DFT results

[r²SCAN ΔSCF on r²SCAN+rVV10 geometries] pristine rhodium (111) substrate, C atom (in C2H6N; bonded to 3 H and N; one of 2 alike) of reacted Sn(NMe2)4 (split into C6H18N3Sn (on Rh) and C2H6N (on Rh)), θ = 1.01 nm⁻² (remark: not checked against measurements; other products may be lower): C 1s binding energy shift with respect to C bound to 3 H and one N in gas-phase TDMASn after adding the work function of the adsorbate-free surface = -0.58 eV, initial-state C 1s binding-energy shift vs. C bound to 3 H and N in Sn(NMe2)4(g), with the adsorbate-free surface's work function added = 1.91 eV, final-state (screening) part of the C 1s shift (relative to C bonded to 3 H and N in gaseous Sn(NMe2)4, after adding the adsorbate-free surface's work function) = -2.49 eV
[transition-state theory on ωB97M-V//r²SCAN+rVV10] dimerized Si(100)-(2×1) surface saturated with one Cl atom per dimer atom, reaction Cl* + SiHCl3 → H* + SiCl4, 1.18 nm² surface unit cell, gas-phase pressure of 10 Pa (remark: r2SCAN+rVV10 missed its lab check on sticking probabilities): Arrhenius activation energy of the surface reaction starting from the adsorbed state at 250 °C = 2.03 eV, base-10 logarithm of the unimolecular rate constant from the adsorbed state in s⁻¹ at 250 °C = -8.1, decadic logarithm of the reverse reaction rate constant, k in s⁻¹, at 250 °C = -8.4, log10 of the reaction probability per surface collision at 250 °C = -22.1
[LAK with a full core hole on r²SCAN geometries] amorphous InGaZnO4, O atom (of a hydroxyl; neighbours Ga at 1.89 Å (which has 5 O), In at 2.08 Å (5 O); H at 1.013 Å; 1.01 Å from the defect) at interstitial H (charge +1; as a hydroxyl; nearest metals Ga at 2.5 Å, In at 2.6 Å, In at 2.7 Å, In at 2.9 Å and Ga at 2.9 Å) (remark: such values missed their lab check; a learned potential made the glass; includes a lasting rearrangement of the glass): shift in the O K-edge absorption threshold with respect to the same atom without the defect = 1.57 eV, O K-edge XAS centroid shift vs. the same atom in the defect-free structure = 1.26 eV
[r²SCAN on r²SCAN+rVV10 geometries] niobium-doped 2H-MoSe₂ (P63/mmc) at a doping level of 6.7×10²⁰ atoms/cm³ (4.17% Mo-site substitution), ordered uncharged dopants in a bulk layered crystal, r2SCAN+rVV10-optimized lattice of the undoped material, spin-orbit effects ignored (remark: the same calculation in HSE06 missed its lab check; the sampled k-points may miss some valleys): hole optical mass in the jellium-doped pure host at equal carrier density = 1.00 m₀, bare plasma frequency ωp of the pristine host at equal hole density in a uniform neutralising background = 0.961 eV
[r²SCAN on r²SCAN+rVV10 geometries] amorphous Si4O5N2, one NO molecule, at one cell's bottleneck, in a ring of 7 Si, 3 N and 4 O atoms, centred 2.13 Å from the nearest atom of the undisturbed glass, closest contact N to O 2.39 Å (remark: not checked against measurements; a learned potential made the glass; the search can miss sites where the gas takes an electron or reacts): permeation barrier (highest point on the lowest-barrier path through the glass, relative to the free gas) = 1.95 eV, migration energy Em (deepest site to the peak of the lowest-barrier path across the glass) = 1.96 eV
[HSE06//r²SCAN+rVV10] initially bare C-type (bixbyite) In₂O₃(111) after HBr adsorption to a surface coverage of 6.8 per square nanometer, reaction HBr(g) → HBr(surface, split or whole), cell area 1.78 nm² (remark: not checked against measurements; a rebuilt layer, which a real surface needn't reach): mean reaction energy between zero coverage and this coverage = -1.61 eV, mean reaction energy between 5.1 nm⁻² and this coverage = -1.25 eV
[CCSD(T)//ωB97X-D3(BJ)] gas-phase dissociation InMe2F → InMe2 + F (remark: not checked against measurements): bond dissociation energy at 0 K = 5.26 eV
[RPBE + defect scattering theory] cubic tungsten (space group Im-3m), Sn_W defect (remark: spin-orbit coupling would change it): Δρ0/c in the dilute limit = 8.71 μΩ cm per at.%
[r2SCAN] an O vacancy in amorphous In-Ga-Zn oxide (In:Ga:Zn = 1:3:2), mean over O sites bonded to 2 Ga + 2 Zn (remark: a learned potential made the glass; not checked against measurements): energy referenced to the average over O sites, charge +2 = -0.17 eV
[PBEsol] Cl incorporated on an interfacial Al lattice site in a commensurate Al₃Sc(111)/Ti(0001) heterostructure, A = 0.87 nm² per solute, coincidence lattice of 1:4 surface meshes, azimuthal rotation 0°, Ti strained by -1.6% and -1.6% (remark: not checked against measurements; an idealized interface, with no sites tried inside the Ti): lowest segregation energy, referenced to a substitutional site in bulk Al₃Sc (negative values favour segregation) = -1.17 eV
[r2SCAN] cubic scandium trialuminide (space group Pm-3m), free-standing 0.46 nm diameter [100] nanowire, 4 atoms/cell, cell formula Al₃Sc: broken-bond fraction of the ideal bulk-truncated structure (bulk bonds ≤ 3.47 Å) = 58 %, fraction of undercoordinated atoms in the ideal bulk-cut structure = 100 %
[HSE06-D3(BJ)//r²SCAN+rVV10] otherwise H-covered Si(001) with a (2×1) reconstruction, reaction Si3H8(g) → Si2H5* + SiH3* (dissociative adsorption) at neighbouring atoms of two dimers in one row (bare Ge and bare Ge), surface supercell of 2.36 nm² (remark: r2SCAN+rVV10 missed its lab check on barriers): ΔE‡ (from the adsorbed state) = 0.31 eV, ΔETS with reactants at infinite separation as reference = -0.48 eV, barrier for the reverse reaction = 2.20 eV, maximum uphill energy along the reaction pathway, from any state to any later one = 0.31 eV